K₃NiF₆ in C2/m; r2SCAN+U; volumetric mass density: 2.90 g/cm^3; decomposition energy (negative if stable): 15 meV/atom
CuHgF4 in I4/mcm; r²SCAN; volumetric mass density: 7.32 g/cm^3; decomposition energy (negative if stable): -6 meV/atom; E_coh per atom: 3.04 eV/atom
PrMn₂As₃O₁₂ in P3; r²SCAN; formation energy per atom: -1.9 eV/atom
AsPH₄Cl₂ in Cm; r2SCAN+D4; formation energy per atom: -0.3 eV/atom